Computed values

HSE06 hybrid DFT gives nickel substitution for cobalt at the type B interface between CoSi2(111) and Si(111) (1.95 x 10^14 cm^-2) (remark: an idealized interface; the same calculation in r2SCAN failed its lab check) an electron barrier of 0.57 eV and a hole barrier of 0.59 eV.
r2SCAN+rVV10 gives the tetragonal Co2B(211)/rhombohedral LiPb(10-11) interface a work of separation of 2.11 J/m², a shortest distance across of 2.60 Å and a contact potential of 0.98 eV.